Calculated properties

| Compound | Space group | System | Functional | Remark | Result |
|---|---|---|---|---|---|
| Nb2Sn | I4/mmm | (001) surface, 13.6 Å film | HISS | - | D(E) averaged from about 0.2 eV below to about 0.2 eV above E_F 0.731 states/eV per atom |
| Ta2AuAl | I4/mmm, No. 139 | (100) facet, slab thickness = 9.7 Å | r2SCAN+SOC | - | work function φ 4.26 eV |
| TaMo3Si2Ge6 | Pm, No. 6 | - | PBEsol | - | D(E) averaged from about 0.4 eV below to about 0.4 eV above E_F 0.223 states/eV per atom |
| Ca3NiAl3Si2 | P-62m, No. 189 | (10-10) facet, slab thickness = 11.8 Å | HISS | doubtful: it includes the strain energy of another functional's geometry | surface energy 1.14 J m⁻² |
| RbK2Mn2F7 | I4/mmm | Fe substituting for Mn, 1 in 4 | HISS | not the ground state | computed largest energy gap near the Fermi level 4.895 eV; computed HOMO-LUMO gap 4.895 eV; total spin magnetic moment of the cell 19 μ_B; largest single-site spin moment (m_max) 4.456 μ_B |
| Ta2WVS8 | Pmm2, No. 25 | v_Ta⁰ (site 2 of 2), 24-atom cell, chemical potentials of the pure elements | HSE06+D3(BJ) | doubtful: it includes the strain energy of another functional's geometry | E_f 6.69 eV |
| Ga2AlAs3 | R3, No. 146 | V_As⁰ (site 3 of 4), 48-atom cell, chemical potentials of the pure elements | r2SCAN+rVV10 | doubtful: it includes the strain energy of another functional's geometry | E_f 3.94 eV |
| BaSc2Ni9 | R-3m | Lu substituting for Sc, 25% Lu | PBEsol | - | D(E) averaged from about 0.4 eV below to about 0.4 eV above E_F 1.076 states/eV per atom; near-E_F spin polarization -7.36 %; largest single-site spin moment (m_max) 0.105 μ_B |